With r2SCAN, we obtain for orthorhombic Nb<sub>2</sub>PdPtGe<sub>2</sub> (space group Pmc2<sub>1</sub>) a Pd–neighbour distance averaged over the 4 closest atoms of 2.481 Å.